First-principles data

bcc titanium by EAM (force field) => energy relative to the face-centred cubic (fcc) structure 13.35 meV atom⁻¹
ilmenite magnesium metastannate by LDA => incompressibility 157 GPa
ZrTi₃O₈ (P4̄m2), 12 GPa by PBE => unit-cell parameter a 3.816 angstrom, unit cell dimension c 9.598 angstrom, mass per unit volume 4.311 g/cm^3, mean nearest-neighbour distance 1.945 angstrom, distance from titanium to the closest atom in its first coordination shell 1.932 angstrom, maximum first-shell Ti–neighbour separation r_max 1.967 angstrom
HfWO₅ (I4mm) by PBEsol => volume 19.3 Å³/atom